## fcc Ir [Fm-3m], (110) surface, 4.1 Å film
PBE results
density of states within about 0.2 eV of the Fermi level: 1.670 states/eV per atom

## Ta2TiC3 [Immm]
LDA results
density of states within about 0.2 eV of the Fermi level: 0.312 states/eV per atom

## NbMo2S6 [Cm]
PBE+D3(BJ) results
density of states within about 0.2 eV of the Fermi level: 0.368 states/eV per atom

## D03-ordered Fe3Al(110) surface, slab thickness = 4.1 Å
PBE results
density of states within about 0.2 eV of the Fermi level: 0.794 states/eV per atom
spin polarisation near the Fermi level: -15.46 %
largest spin moment on one atom: 2.429 μB

## FeCoNi(010) surface [Imm2], slab thickness = 5.3 Å
PBEsol results
density of states within about 0.2 eV of the Fermi level: 1.244 states/eV per atom
spin polarisation near the Fermi level: -69.77 %
largest spin moment on one atom: 2.824 μB

## CrB-type BaPb(001) surface [Cmcm], slab thickness = 9.6 Å
AM05 results
density of states within about 0.2 eV of the Fermi level: 0.938 states/eV per atom

## In [P63/mmc], (10-10) surface, 5.7 Å film
r2SCAN results
density of states within about 0.2 eV of the Fermi level: 0.451 states/eV per atom

## 1T-NbS2, sheet, 5 ML
LDA (VWN) results
density of states within about 0.2 eV of the Fermi level: 0.561 states/eV per atom

## W3Ge2Si4 [Fmm2], (010) surface, 20.6 Å film
LDA results
density of states within about 0.2 eV of the Fermi level: 0.411 states/eV per atom

## CsNaAu2(110) surface [P4/mmm], slab thickness = 11.1 Å
LDA results
density of states within about 0.2 eV of the Fermi level: 0.085 states/eV per atom

## Pb2CGe [R3m], (11-20) surface, 8.2 Å film
PBEsol results
density of states within about 0.2 eV of the Fermi level: 0.377 states/eV per atom

## HfIrSi2 [Pmn21], (010) surface, 11.5 Å film
PBE results
density of states within about 0.2 eV of the Fermi level: 0.402 states/eV per atom

## Ag, (001) film, approx. thickness 8 Å, Pt instead of the outermost Ag
PBEsol results
remark: doubtful
density of states within about 0.2 eV of the Fermi level: 0.893 states/eV per atom

## Ba2GeSi(010) surface [Amm2], slab thickness = 5.0 Å
PBEsol results
density of states within about 0.2 eV of the Fermi level: 1.177 states/eV per atom

## MnVO4(100) surface [Cmmm], slab thickness = 9.4 Å
PBEsol results
density of states within about 0.2 eV of the Fermi level: 0.329 states/eV per atom
spin polarisation near the Fermi level: 14.75 %
largest spin moment on one atom: 2.712 μB

## VNiF(11-20) surface [R3m], slab thickness = 5.2 Å
PBE results
density of states within about 0.2 eV of the Fermi level: 0.776 states/eV per atom

## Mg2Zn(10-10) surface [P-62m], slab thickness = 13.9 Å
WC results
density of states within about 0.2 eV of the Fermi level: 0.379 states/eV per atom

## TaSnS2Se2 [Pm]
optB86b-vdW results
density of states within about 0.2 eV of the Fermi level: 0.416 states/eV per atom

## Sc2CO [R-3m], (10-10) surface, 3.7 Å film
LDA results
density of states within about 0.2 eV of the Fermi level: 0.559 states/eV per atom

## Fe3Co2, (0001) film, roughly 8 Å in thickness, a {111} face of the cubic parent, outermost cobalt substituted with manganese
r2SCAN results
density of states within about 0.2 eV of the Fermi level: 0.591 states/eV per atom
spin polarisation near the Fermi level: -57.85 %
largest spin moment on one atom: 4.036 μB

## TiAl2 [I41/amd], (001) surface, 18.1 Å film
PBEsol results
density of states within about 0.2 eV of the Fermi level: 0.440 states/eV per atom

## CrFe2, (10-10) film, about 10 Å thick ({211} on the underlying cubic axes), with Ni for the outermost Fe
PBE results
remark: doubtful
density of states within about 0.2 eV of the Fermi level: 1.213 states/eV per atom
spin polarisation near the Fermi level: 1.14 %
largest spin moment on one atom: 2.109 μB

## dhcp Pd(0001) surface, slab thickness = 4.5 Å
optB88-vdW results
density of states within about 0.2 eV of the Fermi level: 2.451 states/eV per atom

## La2CdSi [Amm2]
PBE results
density of states within about 0.2 eV of the Fermi level: 1.076 states/eV per atom
mean Fermi velocity: 2.017 10⁵ m/s

## TiVC2(10-10) surface [R-3m], slab thickness = 5.2 Å
r2SCAN results
density of states within about 0.2 eV of the Fermi level: 0.518 states/eV per atom

## VSnSe4 [C2/m]
PBE+D3(BJ) results
density of states within about 0.2 eV of the Fermi level: 0.589 states/eV per atom
spin polarisation near the Fermi level: 40.46 %
largest spin moment on one atom: 0.943 μB

## TaNb3N4 [Imm2], (100) surface, 4.4 Å film
PBEsol results
density of states within about 0.2 eV of the Fermi level: 0.740 states/eV per atom

## Sc3CoC4 [Immm]
PBE results
density of states within about 0.2 eV of the Fermi level: 0.380 states/eV per atom

## Ni3In2Bi2 [C2/m]
LDA results
density of states within about 0.2 eV of the Fermi level: 0.517 states/eV per atom

## VIr3 [Pm-3m], (111) surface, 6.6 Å film
PBE results
density of states within about 0.2 eV of the Fermi level: 0.996 states/eV per atom

## dhcp Al(0001) surface, slab thickness = 16.5 Å
LDA results
density of states within about 0.2 eV of the Fermi level: 0.421 states/eV per atom

## ScSe, (110) film, approximately 12 Å thick
PBEsol results
density of states within about 0.2 eV of the Fermi level: 0.574 states/eV per atom